Simulation summary

Calculations on one Kr atom in amorphous Sc2O3 (at one cell's lowest site, centred 2.29 Å from the nearest atom of the undisturbed glass, closest contact Kr to Sc 2.64 Å) with r2SCAN on r2SCAN+rVV10 geometries (remark: not checked against measurements; a learned potential made the glass; bonds of the glass change) yield a dissolution energy (referenced to the free gas, negative if favorable) of 2.61 eV.
With hybrid DFT (HSE06), we obtain for a silver dopant on a tin site (AgSn) in rutile tin dioxide (μ_tot(q = 0) = 1 μB, μ_tot(q = -1) = 2 μB) a charge-state transition level (0/-1) referenced to the VBM of 1.42 eV and a charge-state transition level (0/-1) under the CBM of 1.44 eV.
With RPBE//rev-vdW-DF2, we obtain for the reaction Ta(N(CH3)2)5* + H* → Ta(N(CH3)2)4* + HN(CH3)2* on N-terminated ε-TaN(10-11) (remark: this method puts whole depositions too far uphill) a reaction energy E_rxn, non-interacting separate adsorbates of -2.10 eV.
Calculations on Br on O's site in cubic La2O3 [Ia-3] with DFT (r2SCAN) (remark: this charge state isn't settled) yield a minimum Br–La interatomic distance in charge state 0 of 2.78 Å and an off-center displacement of Br (charge state 0) of 0.62 Å.
Calculations on an In atom (with a share of the trapped electrons; neighbours O at 2.10, 2.17, 2.27 and 2.37 Å; nearest metal In at 2.97 Å; 1.59 Å from the defect) at an O vacancy with one H 4.1 Å away (charge -1; as H on metal; the missing O was bonded to 1 In and 2 Ga; the metals nearest to the vacant site are In at 1.6 Å, In at 1.6 Å, In at 2.9 Å, In at 3.2 Å and Ga at 3.5 Å) in amorphous In-Ga oxide (In:Ga = 2:1) with DFT (r2SCAN) (remark: a learned potential made the glass; metals trap two of the electrons, and in HSE06 such forms are almost never as stable as charge +1) yield a ns(defect) − ns(no defect) within the same atom's sphere of 0.09.
Calculations on Sr-Sn codoped zincblende AlN with 12.5% and 12.5% of the cations replaced, respectively (0 GPa, Al36Sr6Sn6N48 quasirandom supercell, single configuration) with HSE06 on r2SCAN+rVV10 geometries (remark: this method missed its lab check) yield a calculated energy band gap (counting any defect levels) of 2.31 eV.
Calculations on the reaction H2 → H* + H* (dissociative adsorption) on rutile TiO2 (110) with no adsorbates (1.15 nm² supercell) with transition-state theory on r2SCAN+rVV10 (remark: this method missed its lab check on barriers; sensitive to the slab's thickness) yield a log10 of the number of barrier crossings per second per free site from the gas at 1 Torr, 100 °C of -5.1, a log10 of the number of barrier crossings per second per free site from the gas at 1 Torr, 200 °C of -3.3, a log10 of the number of barrier crossings per second per free site from the gas at 1 Torr, 300 °C of -2.1 and a log10 of the number of barrier crossings per second per free site from the gas at 1 Torr, 400 °C of -1.3.
Calculations on an O atom (bonded to 3 In and 1 Zn; 2.91 Å from the defect) at an O vacancy with one H 4.1 Å away (charge +1; as H on metal; the missing O was bonded to 4 In; the metals nearest to the vacant site are In at 2.2 Å, In at 2.3 Å, In at 2.5 Å, In at 2.7 Å and Zn at 2.9 Å) in amorphous In-Zn oxide (In:Zn = 5:1) with LAK on r2SCAN geometries (remark: such values missed their lab check; a learned potential made the glass) yield a nuclear quadrupole coupling constant C_Q of ¹⁷O of 4.76 MHz.